First-principles data

crystal	case	functional	remark	Zn 2p binding energy relative to the average for zinc in the defect-free film [eV]
amorphous InZnO_x (In/Zn = 1/5)	Zn atom (neighbours O at 1.87, 1.92, 2.11 and 2.17 Å; nearest metal Zn at 3.07 Å; 2.75 Å from the defect) at interstitial H (charge +1; as a hydroxyl; nearest metals Zn at 2.3 Å, Zn at 2.4 Å, Zn at 2.8 Å, Zn at 2.8 Å and Zn at 2.8 Å)	r²SCAN ΔSCF	not checked against measurements; a learned potential made the glass; without the cell's charged background, about 0.2 eV higher per unit of positive charge	0.47